amorphous In-Ga-Zn oxide (In:Ga:Zn = 2:1:2), O atom (bonded to 3 In and 1 Zn; 2.75 Å from the defect) at an O vacancy (charge 0; the missing O was bonded to 1 In, 1 Ga and 1 Zn; nearest metals Ga at 1.6 Å, Zn at 1.6 Å, In at 2.0 Å, In at 3.5 Å and Ga at 3.6 Å) by r2SCAN (remark: not checked against measurements; a learned potential made the glass; with the core hole its sign may differ) -> initial-state oxygen 1s core-electron binding energy minus its mean value in the film without defects 0.11 eV, defect-induced initial-state shift in the O 1s binding energy of the same atom 0.05 eV